First-principles data

a-SiO₂ with free OH at 1.4 per nm², reaction Si* + WF6(g) → [1 W in Si's place, with 2 F adsorbed]* + SiF4(g) at a top Si atom (originally bonded to 4 O), cell area 1.45 nm² by ωB97M-V//r2SCAN+rVV10 (remark: not checked against measurements; a state may be metastable; another Si also takes a fifth neighbour, which the equation doesn't show; one patch of a glass that a learned potential made; the site is in a strained three-membered ring; the surface is metastable, as it has a lower form) → ΔE of the conversion reaction -2.16 eV
bare (110) surface of rutile TiO₂, reaction Ti* + TaF5(g) → [1 Ta in Ti's place, with 1 F adsorbed]* + TiF4(g) at a top Ti atom (originally bonded to 5 O), cell area 1.15 nm² by RPBE//r2SCAN+rVV10 (remark: not checked against measurements; sensitive to the slab's thickness) → ΔE of the conversion reaction -0.39 eV